| crystal | case | theory | remark | result |
|---|---|---|---|---|
| a-InGaZnO4 cooled at a rate of 270 × 10¹² K/s | O atom (bonded to 4 Zn; 3.76 Å from the defect) at interstitial H (charge -1; as H on metal; nearest metals Zn at 1.7 Å, In at 1.8 Å, Zn at 2.9 Å, Ga at 3.2 Å and In at 3.4 Å) | LAK on r²SCAN geometries | such values missed their lab check; a learned potential made the glass; usually not the lowest form at this charge; includes a lasting rearrangement of the glass | ¹⁷O quadrupole coupling constant (C_Q) 1.59 MHz |
| hydroxylated α-cristobalite SiO2(101) (single silanols, 4.9 OH/nm²) | C atom (in C10H11HfO; bonded to H, 2 C and Hf; one of 10 alike) of the adsorbed product of the step O-Hf(C5H5)2Cl* + H2O → O-Hf(C5H5)2(OH)* + HCl (earlier: HfCp2Cl2 binds at O-H and loses Cl as HCl), coverage 0.61 × 10¹⁴ cm⁻² | r²SCAN ΔSCF on r²SCAN+rVV10 geometries | not checked against measurements; the product may have lower forms | core-level C 1s binding-energy shift (relative to C bonded to H, 2 C and Hf in gaseous HfCp2Cl2) -0.23 eV; initial-state part of the C 1s shift (relative to C bonded to H, 2 C and Hf in gaseous HfCp2Cl2) 0.34 eV; final-state (screening) part of the C 1s shift (relative to C bonded to H, 2 C and Hf in gaseous HfCp2Cl2) -0.57 eV |